We ran PW91 on substitutional Ni on the Au site (Ni_Au) in AuLi3 intermetallic in Fm-3m, No. 225 (1 in 8) and found that its energy of substitution is 1.97 eV.
We ran optB88-vdW on a sheet of BiSbTe3 in P2/m (2 layers) and found that its ionization energy is 4.93 eV.
We ran DFT (LDA) on the (110) surface plane of gallium arsenide (GaAs) (4.1 Å film) (remark: doubtful: it includes the strain energy of another functional's geometry) and found that its E_surf is 0.64 J/m2. Measurements on the (110) surface of GaAs (F-43m) find a surface energy of 0.76 J/m² ((110) face, fracture surface energy).
When ordered PbSe0.2Te0.8(11-20) surface in R-3m, No. 166 (4.5 Å film) is calculated with HSEsol, the calculated E_gap is 1.61 eV.
When a sheet of InGaSeTe in R3m (2 layers) is calculated with HSE06@PBE, the calculated E_gap is 1.61 eV.
We ran DFT (PBE) on zinc aluminum gallium oxide (Zn3AlGaO6) in Pm, No. 6 and found that its mean atomic volume is 11.2 Å³ per atom.
We ran SevenNet-l3i5 (machine-learned potential) on scandium indium oxide (ScInO3) in R3c, No. 161 (remark: without LO-TO splitting) and found that its highest Γ-point phonon frequency is 595 1/cm.
We ran PBE+D3(BJ) on a freestanding sheet of ordered Na0.5Li0.5NbBr6 in Pc, No. 7 (2 layers) and found that its cleavage energy is 0.27 J/m2.
We ran DFT (LDA) on B2 CoAl(110) surface (6.0 Å film) and found that its density of states within about 0.2 eV of the Fermi energy is 0.879 states/eV per atom.
We ran PBE+D3(BJ) on substitutional Bi on the Te site (Bi_Te) in ordered PtS0.5SeTe0.5 in Pm, No. 6 (1 in 4) and found that its a-axis length is 4.973 Å, its b is 3.794 Å, its c is 6.568 Å, its mean dopant–neighbour distance over the 3 closest atoms is 2.743 Å and its ΔV_atom/V_atom is 1.128 %.
When tungsten hafnium oxide (WHfO4) in Pmmm, No. 47 is calculated with SCAN (remark: doubtful: it includes the strain energy of another functional's geometry), the formation energy per atom is -2.75 eV atom⁻¹.
When magnesium nickel fluoride (MgNiF4) in Cmmm, No. 65 is calculated with DFT (PBEsol), the highest spin moment of any atom is 1.686 μ_B.
When a freestanding sheet of ordered InSe0.5S0.5 in R3m, No. 160 (2 layers) is calculated with DFT (LDA) (remark: doubtful), the electron affinity is 5.21 eV.
We ran DFT (r2SCAN) on titanium niobium nitride (TiNb7N8) in Pmm2, No. 25 and found that its density of states within about 0.4 eV of the Fermi energy is 0.264 states/eV per atom.
When hafnium tin carbide (HfSnC2) in Cm, No. 8 is calculated with DFT (PBE) (remark: doubtful: the cell and its end members may not have kept one structure), the ΔE_mix vs. P63mc SnC and P63mc HfC is 223.7 meV per atom.
We ran DFT (PBE) on a neutral In-on-As antisite (next to 1 Al and 3 In) in In3AlP2As2 in R3m (32-atom cell, from the pure elements) (remark: doubtful) and found that its E_form is 2.19 eV.